Computed values

| Crystal | Case | Method | Remark | Result |
|---|---|---|---|---|
| Ir deposition on Ir(111) by thermal ALD with sequential exposures to the amidinate Ir(Me-amd)(CO)2 and to SiH(CH3)3 | doses: 10 Pa for 2 s then 100 Pa for 10 s, with 5 s purges, Me-amd: N,N'-dimethylacetamidinate | a mean-field microkinetic model on r2SCAN+rVV10//rev-vdW-DF2 (worse than guessing on published processes) | this model missed its lab check; the model has no sink for the precursor's carbon, so any that stays limits growth; no growth of Ir, with solid C favoured; that may be false, as this functional puts deposition too far uphill; not yet steady | net Ir growth per cycle at 100 °C 0.00 atoms/nm²; net Ir growth per cycle at 200 °C 0.13 atoms/nm² |
| thermal ALD of IrSi on Si-terminated IrSi(011) (axes b < a < c) from IrCp(CO)2, then SiH4, then H2 | doses: 10 Pa for 2 s then 100 Pa for 10 s then 100 Pa for 10 s, with 5 s purges | a mean-field microkinetic model on RPBE//rev-vdW-DF2 (worse than guessing on published processes) | this model missed its lab check; growth from the precursor alone may be false; the precursor already loosens a ligand as it lands; the model has no sink for the precursor's carbon, so any that stays limits growth; unlimited, CVD-like growth from an endless supply of gas, off the film's composition, with solid C favoured | net Ir growth per cycle at 400 °C 0.63 atoms/nm²; net Si growth per cycle at 400 °C 1.0 atoms/nm² |